DFT results

With r²SCAN, we obtain for ZnAt2 (space group I-42d) a static relative permittivity of 7.